Formula, Symmetry, System, Functional, ⟨δ⟩ relative to CaSnO3 or SnO2 [mm/s]
hexagonal Zr5Sn4, P63/mcm, 119Sn Mössbauer spectrum, DFT-r2SCAN, 1.75
rhombohedral YZr6Sn4, R-3m, 119Sn Mössbauer spectrum, DFT-r2SCAN, 1.72
tetragonal Ba2Pd4Sn3Sb, P-4m2, 119Sn Mössbauer spectrum, DFT-r2SCAN, 2.01
IrInSn3, Pmma, 119Sn Mössbauer spectrum, DFT-r2SCAN, 2.05
shandite Rh3Sn2S2, R-3m, 119Sn Mössbauer spectrum, DFT-r2SCAN, 2.17
monoclinic Sr5Sn4, C2/m, 119Sn Mössbauer spectrum, DFT-r2SCAN, 1.95
Ba2LaPt4Sn3, P-4m2, 119Sn Mössbauer spectrum, DFT-r2SCAN, 1.75
orthorhombic U2In3Sn3, Pmmm, 119Sn Mössbauer spectrum, DFT-r2SCAN, 2.25
hexagonal FeSn, -, 119Sn Mössbauer spectrum, DFT-r2SCAN, 1.90
triclinic Sn3Bi3Sb, P-1, 119Sn Mössbauer spectrum, r²SCAN+rVV10, 2.49
Ba2PdZn3Sn4, P-4m2, 119Sn Mössbauer spectrum, DFT-r2SCAN, 2.08
hexagonal ZrNb6Sn6, P6/mmm, 119Sn Mössbauer spectrum, DFT-r2SCAN, 1.79
orthorhombic Yb3Cu6Sn5, Immm, 119Sn Mössbauer spectrum, DFT-r2SCAN, 1.79
orthorhombic Sc2Sn3, Fdd2, 119Sn Mössbauer spectrum, DFT-r2SCAN, 2.17
ScHfSn4, Amm2, 119Sn Mössbauer spectrum, DFT-r2SCAN, 2.06
MnPd2Sn4, R-3m, 119Sn Mössbauer spectrum, DFT-r2SCAN, 2.06
tetragonal HfNbCu2Sn4, P4mm, 119Sn Mössbauer spectrum, DFT-r2SCAN, 1.77
CaIn6Sn5, Immm, 119Sn Mössbauer spectrum, DFT-r2SCAN, 2.75
monoclinic La5Sn4, C2/m, 119Sn Mössbauer spectrum, DFT-r2SCAN, 1.95
tetragonal ordered Sn0.75Ge0.25Te, P4/mmm, 119Sn Mössbauer spectrum, r²SCAN+rVV10, 3.45
orthorhombic YPd2Sn4, Pnma, 119Sn Mössbauer spectrum, DFT-r2SCAN, 2.22
rhombohedral AuSn2Te, R3m, 119Sn Mössbauer spectrum, r²SCAN+rVV10, 2.71
orthorhombic CaMg5Sn6, Immm, 119Sn Mössbauer spectrum, DFT-r2SCAN, 2.42
rhombohedral ordered SnTe0.75S0.25, R-3m, 119Sn Mössbauer spectrum, r²SCAN+rVV10, 3.56
orthorhombic Eu2RhIrSn4, Amm2, 119Sn Mössbauer spectrum, DFT-r2SCAN, 1.83
orthorhombic SrCaPt2Sn4, Amm2, 119Sn Mössbauer spectrum, DFT-r2SCAN, 2.07
tetragonal Ca2Ni4ZnSn3, P-4m2, 119Sn Mössbauer spectrum, DFT-r2SCAN, 1.74
orthorhombic Sn3SeS3, Cmcm, 119Sn Mössbauer spectrum, r²SCAN+rVV10, 2.99
orthorhombic Y3Au4Sn4, Immm, 119Sn Mössbauer spectrum, DFT-r2SCAN, 1.67
Ni3Sn4, R-3m, 119Sn Mössbauer spectrum, DFT-r2SCAN, 1.90
orthorhombic Sr2GaSn3, Pmm2, 119Sn Mössbauer spectrum, DFT-r2SCAN, 2.15
monoclinic BaSn2S3, P21/m, 119Sn Mössbauer spectrum, r²SCAN+rVV10, 3.07